Computed values

Compound; Symmetry; System; Theory; Remark; Result
Si; -; substitutional Se atom (Se_Si), +2 charge state, 1 × 10²⁰ defects per cm³, excluding phonon scattering by free carriers; PBEsol (partly with r2SCAN force constants) + T-matrix and Boltzmann transport; "the same calculation in r2SCAN missed its lab check on dopants that give free carriers; from a small supercell, whose images affect the defect strongly"; "mean inverse phonon lifetime at 1 THz from defect-induced force-constant changes alone 0.029 ns⁻¹; mean inverse phonon lifetime at 1.5 THz from defect-induced force-constant changes alone 0.16 ns⁻¹; mean inverse phonon lifetime at 2 THz from defect-induced force-constant changes alone 0.60 ns⁻¹; mean inverse phonon lifetime at 3 THz from defect-induced force-constant changes alone 11 ns⁻¹; mean inverse phonon lifetime at 4 THz from defect-induced force-constant changes alone 51 ns⁻¹; mean inverse phonon lifetime at 6 THz from defect-induced force-constant changes alone 21 ns⁻¹"
GaInO₄Zn; R3m, no. 160; Au-for-Ga substitution (Au_Ga), ordered model, charge q = 0, n_def = 1×10²⁰ cm⁻³; PBEsol (partly with r2SCAN force constants) + T-matrix and Boltzmann transport; "the same calculation in r2SCAN missed its lab check; the real, disordered material conducts heat much less well"; "mean inverse phonon lifetime at 0.5 THz from defect-induced force-constant changes alone 0.021 ns⁻¹; mean inverse phonon lifetime at 1 THz from defect-induced force-constant changes alone 0.33 ns⁻¹; mean inverse phonon lifetime at 1.5 THz from defect-induced force-constant changes alone 2.5 ns⁻¹; mean inverse phonon lifetime at 2 THz from defect-induced force-constant changes alone 67 ns⁻¹; mean inverse phonon lifetime at 3 THz from defect-induced force-constant changes alone 55 ns⁻¹; mean inverse phonon lifetime at 4 THz from defect-induced force-constant changes alone 41 ns⁻¹"
wurtzite InN; P63mc; Sb on In's site, charge +2, no free-carrier scattering, 1e20 defects/cm³; r2SCAN + T-matrix and Boltzmann transport; "this method missed its lab check on dopants that give free carriers; the defect's scattering is probably a little low"; "mean inverse phonon lifetime at 0.5 THz from defect-induced force-constant changes alone 0.0069 ns⁻¹; mean inverse phonon lifetime at 1 THz from defect-induced force-constant changes alone 0.12 ns⁻¹; mean inverse phonon lifetime at 1.5 THz from defect-induced force-constant changes alone 0.61 ns⁻¹; mean inverse phonon lifetime at 2 THz from defect-induced force-constant changes alone 2.3 ns⁻¹; mean inverse phonon lifetime at 3 THz from defect-induced force-constant changes alone 20 ns⁻¹; mean inverse phonon lifetime at 4 THz from defect-induced force-constant changes alone 27 ns⁻¹"
3C-CSi; -; Zr-for-Si substitution (Zr_Si), neutral defects at 1e20 cm⁻³; PBEsol (partly with r2SCAN force constants) + T-matrix and Boltzmann transport; "the same calculation in r2SCAN missed its lab check; from a small supercell, whose images affect the defect strongly"; "mean inverse phonon lifetime at 2 THz from defect-induced force-constant changes alone 0.31 ns⁻¹; mean inverse phonon lifetime at 3 THz from defect-induced force-constant changes alone 1.8 ns⁻¹; mean inverse phonon lifetime at 4 THz from defect-induced force-constant changes alone 7.4 ns⁻¹; mean inverse phonon lifetime at 6 THz from defect-induced force-constant changes alone 100 ns⁻¹; mean inverse phonon lifetime at 8 THz from defect-induced force-constant changes alone 120 ns⁻¹; mean inverse phonon lifetime at 12 THz from defect-induced force-constant changes alone 27 ns⁻¹"
wurtzite AlN; P63mc; interstitial O, charge -2, no free-carrier scattering, 1e20 defects/cm³; HSE06 (partly with r2SCAN force constants) + T-matrix and Boltzmann transport; "the same calculation in r2SCAN missed its lab check on dopants that give free carriers; the defect's scattering is probably a little low"; "mean inverse phonon lifetime at 2 THz from defect-induced force-constant changes alone 2.3 ns⁻¹; mean inverse phonon lifetime at 3 THz from defect-induced force-constant changes alone 15 ns⁻¹; mean inverse phonon lifetime at 4 THz from defect-induced force-constant changes alone 76 ns⁻¹; mean inverse phonon lifetime at 6 THz from defect-induced force-constant changes alone 170 ns⁻¹; mean inverse phonon lifetime at 8 THz from defect-induced force-constant changes alone 140 ns⁻¹; mean inverse phonon lifetime at 12 THz from defect-induced force-constant changes alone 130 ns⁻¹"
cubic diamond (C); -; interstitial Zn atom (Znᵢ), neutral defects at 1e20 cm⁻³; r2SCAN + T-matrix and Boltzmann transport; this method missed its lab check; "mean inverse phonon lifetime at 4 THz from defect-induced force-constant changes alone 0.62 ns⁻¹; mean inverse phonon lifetime at 6 THz from defect-induced force-constant changes alone 3.5 ns⁻¹; mean inverse phonon lifetime at 8 THz from defect-induced force-constant changes alone 14 ns⁻¹; mean inverse phonon lifetime at 12 THz from defect-induced force-constant changes alone 210 ns⁻¹; mean inverse phonon lifetime at 16 THz from defect-induced force-constant changes alone 210 ns⁻¹; mean inverse phonon lifetime at 24 THz from defect-induced force-constant changes alone 150 ns⁻¹"
MgO; Fm-3m; Zn on Mg's site, neutral, 1e20 defects/cm³; PBEsol (partly with r2SCAN force constants) + T-matrix and Boltzmann transport; the same calculation in r2SCAN missed its lab check; "mean inverse phonon lifetime at 2 THz from defect-induced force-constant changes alone 0.023 ns⁻¹; mean inverse phonon lifetime at 3 THz from defect-induced force-constant changes alone 0.11 ns⁻¹; mean inverse phonon lifetime at 4 THz from defect-induced force-constant changes alone 0.36 ns⁻¹; mean inverse phonon lifetime at 6 THz from defect-induced force-constant changes alone 2.5 ns⁻¹; mean inverse phonon lifetime at 8 THz from defect-induced force-constant changes alone 32 ns⁻¹; mean inverse phonon lifetime at 12 THz from defect-induced force-constant changes alone 16 ns⁻¹"
beta-Ga₂O₃; C2/m, no. 12; Cu-for-Ga substitution (Cu_Ga), octahedral Ga site, neutral charge state with 2 unpaired electrons, defect concentration 1×10²⁰ cm⁻³; r2SCAN + T-matrix and Boltzmann transport; "this method missed its lab check; leaves out scattering by the defect's spin or reorientation; the longest shear waves are probably too slow"; mean inverse phonon lifetime at 1 THz from defect-induced force-constant changes alone 0.066 ns⁻¹
AsGa; -; Mn-for-Ga substitution (Mn_Ga), defect charge -1, spin moment 5 μB, concentration 1·10²⁰ cm⁻³, neglecting scattering by free electrons and holes; HSE06 (partly with r2SCAN force constants) + T-matrix and Boltzmann transport; "the same calculation in r2SCAN missed its lab check on dopants that give free carriers; the defect's scattering is probably a little low; leaves out scattering by the defect's spin or reorientation"; "mean inverse phonon lifetime at 0.5 THz from defect-induced force-constant changes alone 0.025 ns⁻¹; mean inverse phonon lifetime at 1 THz from defect-induced force-constant changes alone 0.52 ns⁻¹; mean inverse phonon lifetime at 1.5 THz from defect-induced force-constant changes alone 5.9 ns⁻¹; mean inverse phonon lifetime at 2 THz from defect-induced force-constant changes alone 62 ns⁻¹; mean inverse phonon lifetime at 3 THz from defect-induced force-constant changes alone 32 ns⁻¹; mean inverse phonon lifetime at 4 THz from defect-induced force-constant changes alone 2.1 ns⁻¹"
corundum (Al₂O₃); -; Sn-for-Al substitution (Sn_Al), -1 charge state, 1 × 10²⁰ defects per cm³, excluding phonon scattering by free carriers; PBEsol (partly with r2SCAN force constants) + T-matrix and Boltzmann transport; "the same calculation in r2SCAN missed its lab check on dopants that give free carriers; the defect's scattering is probably a little low"; "mean inverse phonon lifetime at 2 THz from defect-induced force-constant changes alone 0.84 ns⁻¹; mean inverse phonon lifetime at 3 THz from defect-induced force-constant changes alone 4.1 ns⁻¹; mean inverse phonon lifetime at 4 THz from defect-induced force-constant changes alone 14 ns⁻¹; mean inverse phonon lifetime at 6 THz from defect-induced force-constant changes alone 160 ns⁻¹; mean inverse phonon lifetime at 8 THz from defect-induced force-constant changes alone 160 ns⁻¹; mean inverse phonon lifetime at 12 THz from defect-induced force-constant changes alone 220 ns⁻¹"
zinc-blende InP; F-43m; La on In's site, neutral, 1e20 defects/cm³; PBEsol (partly with r2SCAN force constants) + T-matrix and Boltzmann transport; "the same calculation in r2SCAN missed its lab check; from a small supercell, whose images affect the defect strongly"; "mean inverse phonon lifetime at 0.5 THz from defect-induced force-constant changes alone 0.55 ns⁻¹; mean inverse phonon lifetime at 1 THz from defect-induced force-constant changes alone 67 ns⁻¹; mean inverse phonon lifetime at 1.5 THz from defect-induced force-constant changes alone 88 ns⁻¹; mean inverse phonon lifetime at 2 THz from defect-induced force-constant changes alone 48 ns⁻¹; mean inverse phonon lifetime at 3 THz from defect-induced force-constant changes alone 2.3 ns⁻¹"
Ge; -; interstitial Li atom (Liᵢ), +1 charge state, 1 × 10²⁰ defects per cm³, excluding phonon scattering by free carriers; PBEsol (partly with r2SCAN force constants) + T-matrix and Boltzmann transport; "the same calculation in r2SCAN missed its lab check on dopants that give free carriers; the host's gap nearly or wholly closes in this functional"; "mean inverse phonon lifetime at 0.5 THz from defect-induced force-constant changes alone 0.0019 ns⁻¹; mean inverse phonon lifetime at 1 THz from defect-induced force-constant changes alone 0.045 ns⁻¹; mean inverse phonon lifetime at 1.5 THz from defect-induced force-constant changes alone 0.58 ns⁻¹; mean inverse phonon lifetime at 2 THz from defect-induced force-constant changes alone 8.2 ns⁻¹; mean inverse phonon lifetime at 3 THz from defect-induced force-constant changes alone 25 ns⁻¹; mean inverse phonon lifetime at 4 THz from defect-induced force-constant changes alone 5.3 ns⁻¹"
zincblende Ge₀.₅Si₀.₅; -; Fe-for-Ge substitution (Fe_Ge), ordered model, charge q = 0, n_def = 1×10²⁰ cm⁻³; r2SCAN + T-matrix and Boltzmann transport; "this method missed its lab check; the real, disordered material conducts heat much less well"; "mean inverse phonon lifetime at 0.5 THz from defect-induced force-constant changes alone 0.011 ns⁻¹; mean inverse phonon lifetime at 1 THz from defect-induced force-constant changes alone 0.17 ns⁻¹; mean inverse phonon lifetime at 1.5 THz from defect-induced force-constant changes alone 0.84 ns⁻¹; mean inverse phonon lifetime at 2 THz from defect-induced force-constant changes alone 2.8 ns⁻¹; mean inverse phonon lifetime at 3 THz from defect-induced force-constant changes alone 17 ns⁻¹; mean inverse phonon lifetime at 4 THz from defect-induced force-constant changes alone 30 ns⁻¹"
zincblende AlP; -; Cu-for-Al substitution (Cu_Al), -2 charge state, 1 × 10²⁰ defects per cm³, excluding phonon scattering by free carriers; r2SCAN + T-matrix and Boltzmann transport; "this method missed its lab check on dopants that give free carriers; the defect's scattering is probably a little low"; "mean inverse phonon lifetime at 1 THz from defect-induced force-constant changes alone 0.025 ns⁻¹; mean inverse phonon lifetime at 1.5 THz from defect-induced force-constant changes alone 0.13 ns⁻¹; mean inverse phonon lifetime at 2 THz from defect-induced force-constant changes alone 0.48 ns⁻¹; mean inverse phonon lifetime at 3 THz from defect-induced force-constant changes alone 5.0 ns⁻¹; mean inverse phonon lifetime at 4 THz from defect-induced force-constant changes alone 45 ns⁻¹; mean inverse phonon lifetime at 6 THz from defect-induced force-constant changes alone 69 ns⁻¹"
GaN; -; H-for-N substitution (H_N), zero net charge, vacancy-interstitial-type complex with hydrogen off-center, concentration 1x10^20 cm^-3; r2SCAN + T-matrix and Boltzmann transport; this method missed its lab check; "mean inverse phonon lifetime at 1 THz from defect-induced force-constant changes alone 0.60 ns⁻¹; mean inverse phonon lifetime at 1.5 THz from defect-induced force-constant changes alone 4.4 ns⁻¹; mean inverse phonon lifetime at 2 THz from defect-induced force-constant changes alone 29 ns⁻¹; mean inverse phonon lifetime at 3 THz from defect-induced force-constant changes alone 100 ns⁻¹; mean inverse phonon lifetime at 4 THz from defect-induced force-constant changes alone 77 ns⁻¹; mean inverse phonon lifetime at 6 THz from defect-induced force-constant changes alone 71 ns⁻¹"